Calculated properties

GaBiSO₆ [P312, No. 149] | PET-OMat-S (machine-learned potential) | lowest zone-center optical phonon frequency (negative if imaginary): 84.59 cm⁻¹
In2Al3AsBi4 [R3m] | r2SCAN | DOS near EF (about ±0.2 eV): 0.048 states/eV per atom
SnGe₄C [P3m1, No. 156] | PBEsol | DOS near EF (about ±0.2 eV): 0.213 states/eV per atom | Voigt–Reuss–Hill shear modulus: 35.51 GPa | Hill Young's modulus EH: 91.09 GPa | second-order elastic constant C11: 107.7 GPa | second-order elastic constant C12: 48.81 GPa | second-order elastic constant C13: 40.10 GPa
Cd₃SbBr₃ [Pm, No. 6] | MACE-MPA-0 (machine-learned potential) | compression modulus: 13 GPa
WTaCSe₂ [P3m1, No. 156] | rev-vdW-DF2 | DOS near EF (about ±0.2 eV): 0.359 states/eV per atom | Voigt–Reuss–Hill shear modulus: 42.69 GPa | Hill Young's modulus EH: 105.9 GPa | second-order elastic constant C11: 230.0 GPa | second-order elastic constant C12: 60.44 GPa | second-order elastic constant C13: 21.55 GPa
indium(III) arsenate [Cmcm, No. 63] | r2SCAN | volume per atom: 13.1 Å3/atom
ordered Sn₀.₂₅Si₀.₇₅O₂ [Immm, No. 71] | PBEsol | calculated minimum direct band gap: 3.559 eV
AlScPAs [R3m, No. 160], under biaxial strain of -0.5% in the (112̄0) plane | r2SCAN+D3(BJ)-ATM | E_strain: 0.447 meV atom⁻¹ | mean in-plane stress σ∥ (positive = tensile): -0.591 GPa
AlWBa₂O₆ [Fm3̄m, No. 225] | LDA | DOS near EF (about ±0.4 eV): 0.419 states/eV per atom
Ca₂SrSSe₂ [Immm, No. 71], under biaxial strain of -3.6% in the (001) plane | r2SCAN | lowest zone-center optical phonon frequency (negative if imaginary): 111.9 cm⁻¹ | average ε∞: 4.933 | direction-averaged n(0): 2.221
CdZn₅MgO₇ [Cm, No. 8] | r2SCAN+rVV10 | volume per atom: 12.2 Å3/atom
FeLa₂KO₆ [R3̄, No. 148] | PBEsol | calculated E_gap: 0.75 eV
PbAg₂Te₃ [Imm2, No. 44] | LDA | lowest zone-center optical phonon frequency (negative if imaginary): 25.75 cm⁻¹
Ru₃W [Pmmn, No. 59] | MACE-MPA-0 (machine-learned potential) | lowest zone-center optical phonon frequency (negative if imaginary): 82.10 cm⁻¹
Nb₂MoCN₂ [I4/mmm, No. 139] | PBEsol | E_f: -0.74 eV atom⁻¹
GaBNP [Pmc2₁, No. 26] | r2SCAN0 | calculated minimum direct band gap: 2.349 eV